GGA-PBEsol predicts that Hf₃Nb₃Sn₂ [R3̄, No. 148] has a V/N of 19.6 Å3/atom. r²SCAN gives a neutral Mg interstitial in Mg₃MoO₆ [R3̄, No. 148] (40-atom cell, from the pure elements) a formation energy of -0.80 eV. DFT-LDA gives a neutral Se monovacancy (next to 2 Hf and 1 Sn) in a sheet of HfS₂Se₄Sn₂ (27-atom cell) an E_vac − E_VBM of 6.07 eV. DFT-LDA gives the (010) surface of La3Ni2Ge2 [Immm] (8.6 Å film) (remark: doubtful: it includes the strain energy of another functional's geometry) a surface energy per unit area of 1.23 J/m2. r2SCAN+rVV10+SOC gives V substituting for Mo in NbMo2Si6 [C222] (1 in 8) (remark: doubtful: the average over energy may be far from the value at the Fermi level itself, and can even change the other way) a N(E) within ~0.4 eV of EF of 0.282 states/eV per atom. rMS-RPBEl gives the (110) surface of TaMn2Ge [Fm-3m] (10.4 Å film) (remark: doubtful: it includes the strain energy of another functional's geometry) a surface energy per unit area of 1.55 J/m2. r²SCAN predicts that a neutral O monovacancy in IrKLi₆O₆ [R3̄m, No. 166] (28-atom cell) has a DOS spin polarization near EF of -93.40 %, a cell spin magnetic moment of 4 μB and a largest atomic spin magnetic moment of 1.159 μB. HSE gives AgAl₄Ba₂Mg [C2/m, No. 12] a formation energy of -0.16 eV atom⁻¹. r²SCAN gives O₄SbSc [P2₁/c, No. 14] an average electron effective mass of 0.47 m₀. GGA-PBEsol gives Al₄Fe₅Si [P4/mmm, No. 123] a V/N of 11.2 Å3/atom. WC predicts that AsGa₂P [P2₁/m, No. 11] has a V/N of 22.0 Å3/atom. GGA-PBEsol gives Mg₃O₄Zn(010) surface [Cm, No. 8] (8.2 Å film) an E_vac − E_VBM of 5.59 eV. HSE12s predicts that Al substituting for Ga (next to 6 Ga, 3 Rh, 4 Ru and 1 Sc) in ScRu2RhGa4 [R-3m] (1 in 16) has a N(E) within ~0.4 eV of EF of 0.232 states/eV per atom. SG4 predicts that Cd substituting for Pd (site 2 of 3) in Mg₂Pd₃Sn₂ [R3m, No. 160] (1 in 12) has a N(E) within ~0.4 eV of EF of 0.379 states/eV per atom. r2SCAN+SOC gives a neutral W vacancy in WMoSiGe3 [Cm] (36-atom cell, from the pure elements) (remark: doubtful: it includes the strain energy of another functional's geometry) a formation energy of 1.85 eV. r²SCAN gives the (11-20) surface of ScPdSi [P-6m2] (8.4 Å film) a mean NN distance of 2.545 Å, a film thickness (nucleus to nucleus) of 6.479 Å and a shortest interatomic contact of 2.407 Å.